Q: What does r2SCAN+rVV10 give for a ferroelectric Pca2_1 Hf0.5Zr0.5O2(001) film sandwiched between N-terminated TaN(111) electrodes under short-circuit conditions (8 cation planes thick, ordered alloy, rock-salt TaN strained to fit the film, abrupt single-domain model, polarization counted from cubic fluorite, polarity named as it started, at the interface that the polarization points toward) (remark: not checked against measurements; the film didn't stay uniform, so its phase and any polarization are only the starting ones; an electrode reconstructed; the film reconstructed here)?
A: The areal density of contacts from the film's Hf to the electrode's Ta is 10.1 per nm², the shortest length of contacts from the film's Hf to the electrode's Ta is 3.13 Å and the mean length of contacts from the film's Hf to the electrode's Ta is 3.40 Å.

Task: estimate the RPBE ΔSCF on r2SCAN+rVV10 geometries result for a C atom (bonded to O and 2 C, and to Rh of the surface; C-O 1.40 Å, C-C 1.44 to 1.50 Å, C-surface Rh 2.12 Å) of intact adsorbed acetylacetone (enol) on Rh(111) (clean surface) (at a coverage of 1.01/nm²) (remark: its lab check passed, but had no case like this).
Answer: core-level C 1s binding energy (from the Fermi level, calibrated to one measured line) 285.69 eV

Q: What does HISS give for vacant O site in amorphous In–Ga oxide (In:Ga = 1:5) (180-atom model no. 6) (remark: a learned potential made the glass; not checked against measurements; corrected for the glass's own relaxation)?
A: The long-range migration barrier from the deepest site (charge +2) is 1.89 eV.

Q: What does DFT (r2SCAN) give for cleavage through a sheet of interstitial H in the (111) plane of platinum (Pt) (Fm-3m) (3.72 H atoms/nm² (1 per 4 primitive surface cells), charge-neutral supercell, cleaved between atomic layers 2.27 Å apart) (remark: a lower, probably false magnetic state was set aside)?
A: The change in the relaxed work of separation per H atom (its segregation energy from the crystal to the new surface, negative if it embrittles) is -1.19 eV and the relative change in the relaxed work of separation (from the pure crystal's) is -20.8 %.